DFT results

Ba2ZrTiO6 (Fm-3m), +0.5% uniaxial strain along [110] by PET-OMat-S+D3(BJ) (machine-learned potential) (remark: without LO-TO splitting) => highest zone-center phonon 763 cm-1
TaRu2Co (P4/mmm) by DFT-PBE (remark: without LO-TO splitting) => highest zone-center phonon 211 cm-1